First-principles data

Within r²SCAN, an O atom (neighbours Ga at 1.88 Å (which has 4 O), In at 2.12 Å (5 O), In at 2.18 Å (5 O); 2.89 Å from the defect) at an O vacancy (charge +2; the missing O was bonded to 3 In; nearest metals In at 2.3 Å, In at 2.4 Å, In at 3.0 Å, Ga at 3.5 Å and In at 3.6 Å) in amorphous InGaZnO4 of low density (5.53 g/cm³) (remark: such values missed their lab check; a learned potential made the glass; includes a lasting rearrangement of the glass; the sign means little, as η is near 1) is found to have a quadrupole coupling C_Q of ¹⁷O of 4.21 MHz and a field-gradient asymmetry η of 0.98.